Within PBEsol, Ca2ScAgS4 [P2/m] is found to have a formation energy of -1.7 eV/atom.